Simulation summary

When BaCePd2As2 [P-3m1] is calculated with r2SCAN, the magnetization M is 0.0 μB/atom.